Calculated properties

[r²SCAN+rVV10] PbSnBrCl3 (Cmcm): minimum tin–chlorine bond distance d_min = 2.84 Å, minimum lead–bromine bond distance d_min = 2.86 Å
[r²SCAN+U] Tl2PbUBr8 (P-1): abs(m_spin) on U (SOC) = 1.85 Bohr magnetons, total m_s (with SOC) = 1.90 μB per formula unit
[r²SCAN+rVV10] Cs2Se2O5 (Cm): pressure coefficient of the band gap dE_g/dP = -45.2 meV/GPa, calculated hydrostatic deformation potential of the gap (dE_g/dlnV) = 1.03 eV, calculated volume deformation potential of the minimum direct band gap = -0.28 eV, inverse volume compressibility = 22.8 GPa
[r²SCAN+U] monoclinic WO2 (P21/c): m_h* (4° from c) = 0.78 m0, effective hole mass parallel to b = 0.83 m0, hole mass 4° off the bc-plane normal = 9.8 m0
[r²SCAN+rVV10] C12H14Cl2N2O8 (P-1): electron density-of-states effective mass = 4.8 m0, N_C (300 K) = 2.6e+20 cm⁻³, gap to the next-higher conduction band = 0.40 eV, hole effective mass = 38 m0, hole density-of-states effective mass = 26 m0, effective density of states for holes at T = 300 K = 3.3e+21 cm⁻³
[r2SCAN] Pt5GeAs (P4/mmm): 11 component of the elastic stiffness tensor in Voigt notation = 233 GPa, 12 component of the elastic stiffness tensor in Voigt notation = 208 GPa, 13 component of the elastic stiffness tensor in Voigt notation = 173 GPa, 33 component of the elastic stiffness tensor in Voigt notation = 245 GPa, 44 component of the elastic stiffness tensor in Voigt notation = 2.8 GPa, 66 component of the elastic stiffness tensor in Voigt notation = 104 GPa
[r²SCAN+rVV10] C10H12CdN10O12 (P-1): 45 component of the elastic stiffness tensor in Voigt notation = 3.0 GPa, 46 component of the elastic stiffness tensor in Voigt notation = -11.0 GPa, 56 component of the elastic stiffness tensor in Voigt notation = -2.5 GPa
[r2SCAN] CaPd9Sb2 (P4/mmm): L* = 82, CIE a* = -1, b* = 1, C*_ab = 1
[r2SCAN] LaAu3In7 (R-3c): Im ε_inter at ħω = 0.5 eV = 64, Im ε_inter at ħω = 0.75 eV = 78, Im ε_inter at ħω = 1 eV = 74, Im ε_inter at ħω = 1.25 eV = 55, Im ε_inter at ħω = 1.5 eV = 44, Im ε_inter at ħω = 2 eV = 28
[r²SCAN+U] RbNaNpF6 (P-31c): EFG tensor eigenvalue V_zz for Rb = -0.90 ×10²¹ V/m², rubidium electric field gradient (EFG) asymmetry parameter = 0.00, modulus of the rubidium nuclear quadrupole coupling e²Qq/h = 2.91 MHz, highest NQR transition frequency for Rb = 1.45 MHz, EFG tensor eigenvalue V_zz for Na = 0.23 ×10²¹ V/m², sodium electric field gradient (EFG) asymmetry parameter = 0.00
[r2SCAN] Ag2HfF7 (C2/c): mean net atomic charge of Ag from Bader analysis = 1.09 e, mean net atomic charge of Hf from Bader analysis = 2.92 e, mean net atomic charge of F from Bader analysis = -0.73 e
[r2SCAN] Ni5CuGa2 (Pbam): saturation magnetization = 0.11 T, spin polarisation at the Fermi level = -62 %
[r2SCAN] BaNbSbO6 (P-31c): EFG tensor eigenvalue V_zz for Ba = -5.67 ×10²¹ V/m², barium electric field gradient (EFG) asymmetry parameter = 0.00, modulus of the barium nuclear quadrupole coupling e²Qq/h = 32.3 MHz, highest NQR transition frequency for Ba = 16.2 MHz, EFG tensor eigenvalue V_zz for Nb = 2.35 ×10²¹ V/m², niobium electric field gradient (EFG) asymmetry parameter = 0.00
[r2SCAN] WNiB (Pnma) (remark: metallic, and in good metals electrons carry most of the heat): B/G ratio = 1.89, longitudinal wave velocity = 6.46 km s⁻¹, S-wave velocity V_S = 3.60 km s⁻¹, Debye sound velocity v_D = 4.01 km s⁻¹, Debye temperature θ_D = 550 K, minimum lattice thermal conductivity = 1.6 W/(m·K)
[r2SCAN] ZrTiAuN (Cmcm): energy width ΔE of the hyperbolic window = 0.00 eV, mean interband ε″ (800–2500 nm) = 37
[r²SCAN+rVV10] K3ScSb2 (Ibam): B/G ratio = 1.94, longitudinal wave velocity = 3.09 km s⁻¹, S-wave velocity V_S = 1.71 km s⁻¹, Debye sound velocity v_D = 1.90 km s⁻¹, Debye temperature θ_D = 167 K, minimum lattice thermal conductivity = 0.31 W/(m·K)